[the bands' velocities (r2SCAN, with PBEsol's spin-orbit correction)] Nb3W intermetallic (Fm-3m): plasma energy in r2SCAN, with any correction for spin-orbit coupling = 8.40 eV
[the bands' velocities (r2SCAN, with PBEsol's spin-orbit correction)] Hf2Si (I4/mcm): plasma energy in r2SCAN, with any correction for spin-orbit coupling = 3.47 eV
[the bands' velocities (r2SCAN, with PBEsol's spin-orbit correction)] Pd3Pb2P (palladium lead phosphide) (P4_132), spin-orbit: if heavy: plasma energy in r2SCAN, with any correction for spin-orbit coupling = 2.19 eV
[the bands' velocities (r2SCAN, with PBEsol's spin-orbit correction)] YPb2 intermetallic (Cmcm): plasma energy in r2SCAN, with any correction for spin-orbit coupling = 4.21 eV
[the bands' velocities (r2SCAN, with PBEsol's spin-orbit correction)] CaPtIn (Pnma): plasma energy in r2SCAN, with any correction for spin-orbit coupling = 3.96 eV
[the bands' velocities (r2SCAN, with PBEsol's spin-orbit correction)] SrIrP (strontium iridium phosphide) (P2_13): plasma energy in r2SCAN, with any correction for spin-orbit coupling = 2.41 eV
[the bands' velocities (r2SCAN, with PBEsol's spin-orbit correction)] Li8Au (I4/mmm): plasma energy in r2SCAN, with any correction for spin-orbit coupling = 4.80 eV
[the bands' velocities (r2SCAN, with PBEsol's spin-orbit correction)] YPtIn4 intermetallic (Cmcm): plasma energy in r2SCAN, with any correction for spin-orbit coupling = 3.91 eV
[the bands' velocities (r2SCAN, with PBEsol's spin-orbit correction)] ZrTaC2 (zirconium tantalum carbide) (R-3m): plasma energy in r2SCAN, with any correction for spin-orbit coupling = 6.21 eV
[the bands' velocities (r2SCAN, with PBEsol's spin-orbit correction)] Zr6Tc5Au (Immm): plasma energy in r2SCAN, with any correction for spin-orbit coupling = 4.19 eV
[the bands' velocities (r2SCAN, with PBEsol's spin-orbit correction)] TaPd intermetallic (P4/nmm): plasma energy in r2SCAN, with any correction for spin-orbit coupling = 4.84 eV
[the bands' velocities (r2SCAN, with PBEsol's spin-orbit correction)] Zr3PbN (zirconium lead nitride) (Cmcm): plasma energy in r2SCAN, with any correction for spin-orbit coupling = 3.20 eV
[the bands' velocities (r2SCAN, with PBEsol's spin-orbit correction)] Zr5SiSb3 (P6_3/mcm): plasma energy in r2SCAN, with any correction for spin-orbit coupling = 2.47 eV
[the bands' velocities (r2SCAN, with PBEsol's spin-orbit correction)] Zr4PbC3 (zirconium lead carbide) (R-3m): plasma energy in r2SCAN, with any correction for spin-orbit coupling = 3.98 eV
[the bands' velocities (r2SCAN, with PBEsol's spin-orbit correction)] Hf3ZnO (hafnium zinc oxide) (Cmcm): plasma energy in r2SCAN, with any correction for spin-orbit coupling = 3.73 eV
[the bands' velocities (r2SCAN, with PBEsol's spin-orbit correction)] HfVSi (hafnium vanadium silicide) (P4/nmm): plasma energy in r2SCAN, with any correction for spin-orbit coupling = 3.74 eV
[the bands' velocities (r2SCAN, with PBEsol's spin-orbit correction)] TaB (Cmcm): plasma energy in r2SCAN, with any correction for spin-orbit coupling = 4.57 eV
[the bands' velocities (r2SCAN, with PBEsol's spin-orbit correction)] ScIn2Te4 (R-3m): plasma energy in r2SCAN, with any correction for spin-orbit coupling = 2.28 eV
[the bands' velocities (r2SCAN, with PBEsol's spin-orbit correction)] TaNb2B2 (P4/mbm): plasma energy in r2SCAN, with any correction for spin-orbit coupling = 4.52 eV
[the bands' velocities (r2SCAN, with PBEsol's spin-orbit correction)] TaW intermetallic (Fd-3m): plasma energy in r2SCAN, with any correction for spin-orbit coupling = 7.64 eV
[the bands' velocities (r2SCAN, with PBEsol's spin-orbit correction)] Ba2Pt (R-3m): plasma energy in r2SCAN, with any correction for spin-orbit coupling = 2.43 eV
[the bands' velocities (r2SCAN, with PBEsol's spin-orbit correction)] BaPd3Sb (Imma): plasma energy in r2SCAN, with any correction for spin-orbit coupling = 2.65 eV
[the bands' velocities (r2SCAN, with PBEsol's spin-orbit correction)] TaRhGa (P-62m): plasma energy in r2SCAN, with any correction for spin-orbit coupling = 3.06 eV
[the bands' velocities (r2SCAN, with PBEsol's spin-orbit correction)] Sr2IrCu (R3m): plasma energy in r2SCAN, with any correction for spin-orbit coupling = 2.16 eV
[the bands' velocities (r2SCAN, with PBEsol's spin-orbit correction)] Ba2Pt3 intermetallic (Cmce): plasma energy in r2SCAN, with any correction for spin-orbit coupling = 2.19 eV
[the bands' velocities (r2SCAN, with PBEsol's spin-orbit correction)] Li2Tl intermetallic (Cmcm): plasma energy in r2SCAN, with any correction for spin-orbit coupling = 5.07 eV
[the bands' velocities (r2SCAN, with PBEsol's spin-orbit correction)] In5Te6 (C2/m): plasma energy in r2SCAN, with any correction for spin-orbit coupling = 3.85 eV
[the bands' velocities (r2SCAN, with PBEsol's spin-orbit correction)] Sc3IrAg2 intermetallic (Cmmm): plasma energy in r2SCAN, with any correction for spin-orbit coupling = 4.02 eV
[the bands' velocities (r2SCAN, with PBEsol's spin-orbit correction)] Sc3MgIr2 (P4/mmm): plasma energy in r2SCAN, with any correction for spin-orbit coupling = 3.90 eV
[the bands' velocities (r2SCAN, with PBEsol's spin-orbit correction)] C15 W2Hf (Fd-3m): plasma energy in r2SCAN, with any correction for spin-orbit coupling = 4.56 eV
[the bands' velocities (r2SCAN, with PBEsol's spin-orbit correction)] CaHf3N4 (calcium hafnium nitride) (R-3m), spin-orbit: if heavy: plasma energy in r2SCAN, with any correction for spin-orbit coupling = 4.98 eV
[the bands' velocities (r2SCAN, with PBEsol's spin-orbit correction)] Sc3Sb2Te (I4/mmm): plasma energy in r2SCAN, with any correction for spin-orbit coupling = 3.64 eV